Calculated properties

A pair made of a Ge-on-Si substitution and antisite Si on the N sublattice in beta-silicon nitride was studied in r2SCAN (remark: Ge_Si–Si_N can rearrange into a lower defect), where its binding energy (positive if they attract) (Ge_Si(0) + Si_N(+2) → Ge_Si–Si_N(+2)) equals 2.02 eV and its binding energy (positive if they attract) (Ge_Si(0) + Si_N(-1) → Ge_Si–Si_N(-1)) equals 2.57 eV.